First-principles data

cubic zinc sulfide, sulfur on the zinc site, charge +1, Cs but nearly C2v symmetry, local vibrational mode: the 2nd highest of 3, an asymmetric S-S-S stretch / r²SCAN (remark: may lie within the host's longitudinal optical band) / kinetic energy distribution (KED) fraction for the S atom in the defect 0.30 / kinetic energy distribution (KED) fraction of the mode for S at 2.13 Å from the defect S (higher-share atom of 2) 0.12 / fractional contribution to the mode kinetic energy from the lesser contributor of 2 sulfur atoms 2.13 Å from the defect's sulfur 0.10 / largest single-atom fractional contribution to the kinetic energy of the mode among 3 nearby sulfur atoms 0.06 / squared amplitude of the normalised mass-weighted eigenvector on a nearby S atom (2nd largest value among 3 such atoms) 0.03 / modal KE fraction (nearby S, 3rd highest value of 3) 0.02
AlAs (aluminum arsenide), beryllium-oxygen pair (Be_Al–O_As), charge 0, atom: Al with 1 O at 1.92 Å and 3 As at 2.46 to 2.52 Å, 1.9 Å from the defect / HSE06 ΔSCF on r²SCAN geometries (remark: such values missed their lab check, which had only other elements; one k-point can split like atoms by about 0.3 eV) / E_B(Al 2p) − E_B(Al 2p, perfect crystal) 0.96 eV
polar Pca2_1 Hf₀.₅Zr₀.₅O₂(001) slab between the N faces of two MoN(0001) electrodes shorted together, 8-cation-plane slab with ordered cations, MoN in the NiAs structure epitaxially strained to the slab, atomically abrupt contacts, no domain walls, zero of polarization at cubic fluorite / PBEsol with a finer k-mesh on r²SCAN+rVV10 geometries (remark: the same calculation in HSE06 missed its lab check; the electrode is strained by up to 8.1%; an electrode reconstructed) / E_F − E_V at the interface that the polarisation points towards 1.14 eV
Cu substituting for Mo at the tetragonal MoSi₂(110)/Ta-terminated WC-type TaN(0001) coincidence interface, solute on the most compressed Mo site, one per 0.71 nm², 4:9 cell match, 0.1° rotation, TaN strain 2.8% and 2.5% / r²SCAN (remark: not checked against measurements; an idealized interface, with no sites tried inside the TaN) / solute binding energy relative to a substitutional site in bulk MoSi₂, negative if bound 0.03 eV
unmodified TiC (100) surface, ordered monolayer of the phosphonic acid C8H19O3P (R-PO(OH)2 → RPO3H* + ½ H2, R = octyl), surface density 4.29 molecules per nm², 2 in each cell / BEEF-vdW on rev-vdW-DF2 geometries (remark: not checked against measurements) / ΔE_rxn per molecule (vs uncoated surface + gas, negative if favourable) -1.74 eV / work function of the unfunctionalized surface 4.65 eV
reaction Hf(CpH)(NH2)Cl* → Hf(CpH)Cl* + NH2* on Hf/N-terminated HfN(100) / rev-vdW-DF2 (remark: this method missed its lab check) / E_a from the adsorbed reactant 1.17 eV
the gas-phase dissociation SeMe(tBu)⁻ (in loosely held pieces) → SeMe⁻ + tBu / ωB97M-V//ωB97X-D3(BJ) (remark: not checked against measurements; the ion is at best metastable) / energy of dissociation at 0 K 0.28 eV
amorphous InZnO_x (In/Zn = 1/5), O atom (neighbours Zn at 1.91 Å (which has 4 O), Zn at 1.96 Å (4 O), Zn at 2.01 Å (4 O), Zn at 2.24 Å (4 O)), quenched, defect-free, sample ID 4, 1 eV broadening applied, energy calibrant: measured ZnO peak / r²SCAN with half a core hole (remark: not checked against measurements; a learned potential made the glass) / X-ray absorption cross-section σ at O K-edge peak 1 of 3 1.17 Mb / oxygen K-edge photoabsorption cross section at peak 2 of 3 0.48 Mb / O K-edge XANES peak cross-section (peak 3 of 3) 0.44 Mb
amorphous In-Ga-Zn-O (In:Ga:Zn = 2:3:1), O atom (bonded to 2 In, 1 Ga and 1 Zn; 2.60 Å from the defect) at interstitial H (charge -1; as H on metal; nearest metals Ga at 1.6 Å, In at 2.0 Å, Zn at 3.0 Å, Ga at 3.1 Å and In at 3.5 Å) / HSE06 on r²SCAN geometries (remark: such values missed their lab check; a learned potential made the glass; usually not the lowest form at this charge; includes a lasting rearrangement of the glass) / electric quadrupole coupling constant C_Q of the O-17 nucleus -2.98 MHz
La₂O₃(0001) (hexagonal, hydroxylated, 10.0 OH/nm²), F atom (bonded to Mo, and to 2 La of the surface) of intact adsorbed MoF6, adsorbate coverage of 0.83 per nm² / HSE06 ΔSCF on r²SCAN+rVV10 geometries (remark: not checked against measurements; one of several forms of this termination; the surface is metastable, as it has a lower form; a bond of the surface opens; a little less sure, as it converged slowly) / F 1s binding energy shift relative to F bonded to Mo in gas-phase MoF₆ -5.04 eV
Sn-doped Σ9 (114)[11̄0] symmetric tilt grain boundary of fcc Ir, solute coverage of one atom per 1.25 nm² / r²SCAN (remark: not checked against measurements; the parted cell's thin grains changed as it relaxed) / surface segregation energy from a substitutional site in bulk Ir, solute left at its as-cleaved site (negative if bound) -2.55 eV
reaction Rh(CH2CHCHCH2)Cp(g) + 9 HCOOH(g) → Rh(s) + 18 CO(g) + 29/2 H2(g) / ωB97M-V with measured sublimation enthalpies (remark: this method missed its lab check) / ΔH_298K for the reaction 12.56 eV
Si₀.₅Ge₀.₅(100) with OH bonded to each dimer's Si and H bonded to its Ge, alternating from side to side along the dimer row, band of the antisymmetric N-C stretch of CH3 bonded to N (3 modes per cell) at the reacting site after the step O-H* + Hf(NMe2)4 → O-Hf(NMe2)3* + HNMe2, 1.2 nm² per periodic cell / r²SCAN+rVV10 (remark: one random arrangement of the alloy; the product may have lower forms) / intensity-weighted band center in the harmonic approximation 1184 1/cm
MoCl5 adsorbed on amorphous HfO2 with 6.7 F per nm², coverage 0.84 per nm², intact / rev-vdW-DF2//r²SCAN+rVV10 (remark: not checked against measurements; partly dissociated, with a bond stretched by over 18%; one small patch, and a learned potential made the glass; the surface is metastable, as it has a lower form; a bond of the surface opens) / E_ad (negative values indicate attraction to the surface) -1.31 eV
CoSi (cobalt monosilicide) (#198), V_Si–N complex / r²SCAN (remark: not checked against measurements) / log10 of the vacancy-to-host-atom ratio at which half of the nitrogen is trapped at 100 °C -23.5 / log10 of the vacancy-to-host-atom ratio at which half of the nitrogen is trapped at 400 °C -13.1 / log10 of the vacancy-to-host-atom ratio at which half of the nitrogen is trapped at 800 °C -8.3
wurtzite InN (P63mc), Se on N's site / DD-RSH-CAM + a hydrogenic model with r²SCAN's band mass (remark: an unsure finite-size correction; this method missed its lab check) / (+1/0) charge transition level above the VBM 0.68 eV / (+1/0) charge transition level below the CBM 0.00 eV
substitutionally Ti-doped Σ5 (310)[001] symmetric tilt GB in fcc Cu, 1 Ti atom per 0.20 nm² of GB, loaded normal to the GB at 0 K, lateral dimensions fixed, 40-site bicrystal, minimum width 3.6 Å, GB spacing 12 Å, strain relative to the clean bicrystal length, tension positive / GGA-PBEsol / normal component of stress at 0% extension -1.1 GPa / normal component of stress at 3% extension 4.5 GPa / normal component of stress at 6% extension 9.5 GPa / normal component of stress at 9% extension 13.7 GPa / normal component of stress at 12% extension 16.9 GPa / normal component of stress at 15% extension 19.4 GPa
GaAs (gallium arsenide), tantalum at an interstitial site, charge +1, spin 1, about C3v symmetry, nucleus: Ga with 4 As at 2.39 to 2.61 Å and 1 Ta at 2.52 Å, 2.52 Å from the atom with the most spin / PBEsol on HSE06 geometries / Voronoi spin population of the atom 0.014 electrons
ninth intermediate in the aqueous cleavage of the Si-N bond of Si(NH2)3-N(SiH3)2 (a cluster model of silicon nitride) by HF with H3PO4, 3 further explicit waters, etchant at 1 mol/L, its parts already together, associative path; at this point: adduct / ωB97M-V/SMD//B3LYP-D4 / Wiberg bond index of the Si–N bond to the leaving group 0.46 / intrinsic atomic orbital (IAO) charge on the Si center 1.77 e / IAO atomic charge on the departing N atom -1.10 e
reaction AlH3(N(CH3)3)* → AlH3* + N(CH3)3* on Al-terminated Al3Ti(110) precovered with 17.9 Ti per nm², slab cell with a surface area of 1.4 nm² / optB88-vdW//rev-vdW-DF2 (remark: the same calculation in rev-vdW-DF2 missed its lab check on clean surfaces' barriers; the program warned about an electronic state; an adsorbed state may be short-lived; it may split as it lands; the surface itself rearranges; further bonds break past the saddle) / E_a from the adsorbed reactant 0.86 eV
gaseous MoO2Et, name: ethyldioxomolybdenum / G0W0@ωB97X-D3(BJ)//ωB97X-D3(BJ) (remark: not checked against measurements) / E_B of occupied level 13 (numbered from the HOMO, degenerate levels grouped) 17.0 eV / E_B of occupied level 14 (numbered from the HOMO, degenerate levels grouped) 21.3 eV / E_B of occupied level 15 (numbered from the HOMO, degenerate levels grouped) 25.6 eV / E_B of occupied level 16 (numbered from the HOMO, degenerate levels grouped) 27.0 eV / E_B of occupied level 17 (numbered from the HOMO, degenerate levels grouped) 27.7 eV
amorphous In-Ga-Zn-O (In:Ga:Zn = 3:2:1), O atom (neighbours Ga at 1.83 Å (which has 4 O), Zn at 2.13 Å (6 O), In at 2.23 Å (5 O), In at 2.29 Å (6 O)), quenched, defect-free, sample ID 5, 1 eV broadening applied, energy calibrant: measured ZnO peak / r²SCAN with half a core hole (remark: such values missed their lab check; a learned potential made the glass) / O K-edge absorption onset at a cross section of 0.25 Mb 531.95 eV / center of mass of the O K-edge XAS spectrum between 528 and 548 eV 538.59 eV / 1st peak energy in O K-XANES (of 2 peaks) 535.1 eV / O K-edge absorption peak energy (2nd of 2 peaks) 536.6 eV
C on Ga's site with added H near the interface of Si3N4 on the polar faces of GaN, depth 5.7 Å in the GaN, Ga-polar (0001) face against Si₃N₄, interface 1 / HISS (remark: one site in one model; the passivant doesn't stay bonded at the defect; not checked against measurements) / passivation energy referenced to molecular H₂ (negative = exothermic, E_F at mid-gap of GaN) -1.19 eV
borosilicate glass with a 4:15 molar ratio of boron to silicon (model composition Si₃₀B₈O₇₂), one CO2 molecule, at one cell's bottleneck, in a ring of 7 Si, 3 B and 10 O atoms, centred 2.44 Å from the nearest atom of the undisturbed glass, closest contact C to O 2.69 Å / r²SCAN+rVV10 (remark: not checked against measurements; the glass is a bond-switching model) / E_TS − E_gas for permeation (TS: highest point of the easiest path through the glass, gas: free-gas reference state) 0.12 eV / diffusion barrier (highest point on the lowest-barrier path through the glass, relative to the lowest-energy site) 0.57 eV / ZPE-corrected minus uncorrected permeation barrier 0.03 eV